First-principles data

C5H8NO8PSr2 (No. 2) by r²SCAN+rVV10 → mean net atomic charge of Sr from Bader analysis 1.69 e, mean net atomic charge of C from Bader analysis 0.75 e, mean net atomic charge of P from Bader analysis 3.66 e, mean net atomic charge of O from Bader analysis -1.41 e, mean net atomic charge of N from Bader analysis -1.09 e, mean net atomic charge of H from Bader analysis 0.20 e
Ag3GaAl3 (No. 176) by r²SCAN → mean net atomic charge of Ag from Bader analysis -0.55 e, mean net atomic charge of Ga from Bader analysis -0.10 e, mean net atomic charge of Al from Bader analysis 0.59 e
YMgPt2P2 (No. 194) by r²SCAN → mean net atomic charge of Y from Bader analysis 1.85 e, mean net atomic charge of Mg from Bader analysis 1.67 e, mean net atomic charge of Pt from Bader analysis -1.13 e, mean net atomic charge of P from Bader analysis -0.62 e
Ho12Pt7In (No. 140) by r²SCAN → mean net atomic charge of Ho from Bader analysis 1.47 e, mean net atomic charge of Pt from Bader analysis -2.28 e, mean net atomic charge of In from Bader analysis -1.69 e
SbTeSe (No. 12) by r²SCAN+rVV10 → mean net atomic charge of Sb from Bader analysis 0.81 e, mean net atomic charge of Te from Bader analysis -0.19 e, mean net atomic charge of Se from Bader analysis -0.62 e
Sc3Au2In (No. 164) by r²SCAN → mean net atomic charge of Sc from Bader analysis 1.55 e, mean net atomic charge of Au from Bader analysis -1.99 e, mean net atomic charge of In from Bader analysis -0.67 e
Rh2Zn2B (No. 127) by r²SCAN → mean net atomic charge of Rh from Bader analysis -0.51 e, mean net atomic charge of Zn from Bader analysis 0.46 e, mean net atomic charge of B from Bader analysis 0.10 e
Cs3CdIn3Br8 (R-3m) by r²SCAN+rVV10 → mean net atomic charge of Cs from Bader analysis 0.84 e, mean net atomic charge of Cd from Bader analysis 1.10 e, mean net atomic charge of In from Bader analysis 0.72 e, mean net atomic charge of Br from Bader analysis -0.72 e
BaCuGe (Pnma) by r²SCAN → mean net atomic charge of Ba from Bader analysis 1.25 e, mean net atomic charge of Cu from Bader analysis -0.28 e, mean net atomic charge of Ge from Bader analysis -0.97 e
Pd7Pt4Cu (P-3m1) by r²SCAN → mean net atomic charge of Pd from Bader analysis 0.03 e, mean net atomic charge of Pt from Bader analysis -0.11 e, mean net atomic charge of Cu from Bader analysis 0.24 e
Cs2CuMnSe4 (No. 70) by r²SCAN+rVV10 → mean net atomic charge of Cs from Bader analysis 0.80 e, mean net atomic charge of Cu from Bader analysis 0.43 e, mean net atomic charge of Mn from Bader analysis 1.01 e, mean net atomic charge of Se from Bader analysis -0.76 e
BaVSe3 (P21/m) by r²SCAN+rVV10 → mean net atomic charge of Ba from Bader analysis 1.50 e, mean net atomic charge of V from Bader analysis 1.40 e, mean net atomic charge of Se from Bader analysis -0.97 e